* adsorbed HCOO on Me-amd-precovered (2.5 nm⁻²) Ir(111), 1.61 nm² cell, Me-amd: N,N'-dimethylacetamidinate: rev-vdW-DF2 (remark: this method missed its lab check on clean surfaces; the clean surface's cell may differ in width) change in adsorption energy relative to the clean surface (positive = weaker binding) 0.01 eV